diamond cubic Si in Fd-3m, Al on Si's site next to a vacancy of Si, charge -2, spin 1/2, about C2h symmetry, nucleus: Si with 4 Si at 2.35 to 2.36 Å, 3.97 Å from the atom with the most spin, mean of 4 alike
functional: r2SCAN on HSE06 geometries
N↑ − N↓ in the atom's Voronoi cell: 0.015 electrons